First-principles data

DFT-r2SCAN gives LaMnSiF (P4/nbm) a highest magnetic moment on any atom of 3.52 Bohr magnetons, a net magnetization of 0.00 T, an abs(P(E_F)) of 0.0 % and an energy of the lowest non-ferromagnetic order relative to the ferromagnetic state of -154 meV per magnetic atom. DFT-r2SCAN gives Ba3Fe2O5F2 (I4/mmm, #139) a net magnetic moment μ of 0.00 μ_B/atom. DFT-r2SCAN gives Na2Mn8O9 (I-4m2, #119) a cell volume per atom of 12.8 A^3/atom. DFT-HSE06 gives YHSe (P4/nmm) a theoretical E_gap of 0.78 eV. DFT-r2SCAN predicts that Ruddlesden-Popper Ba2ZrO4 (I4/mmm) has a ρ_calc of 6.02 g/cm³, a signed distance to the hull of all other phases (positive above) of -9 meV per atom and an E_coh of 6.40 eV atom⁻¹. r2SCANh gives BaCrS2 (P4/nmm, #129) a highest magnetic moment on any atom of 3.34 Bohr magnetons, a net magnetization of 0.00 T and an energy of the lowest non-ferromagnetic order relative to the ferromagnetic state of -3 meV per magnetic atom. DFT-r2SCAN predicts that Sc2CBr (R3m, #160) has a ρ_calc of 4.40 g/cm³, an E_coh of 5.40 eV atom⁻¹ and a D(E_F) of 0.391 per eV per atom. DFT-r2SCAN predicts that NaMn2GaO4 (I-42m, #121) has a strain ε of the best symmetry-retaining coincidence lattice with Ni(001) of 1.1 %, a minimum matching area on Ni(001) within 2% lattice mismatch of 24 Å², an in-plane strain for the best simple symmetry-conserving match to the nickel (001) substrate of 1.1 % and an ε_misfit on Ni(001) (best simple lattice match) of 1.1 %.